## ordered Zr0.25Ti0.75O2 (P-4m2), -3% uniaxial strain parallel to [001]
rigid-ion Morse (force field) results
volume per atom: 12 Å^3/atom

## rock-salt CsI, (111) in-plane biaxial strain of +1%
GW (G0W0 from PBE) results
calculated bandgap energy: 6.0 eV
experiment: unstrained CsI (B2 (CsCl-type), Pm-3m): band gap 6.3 eV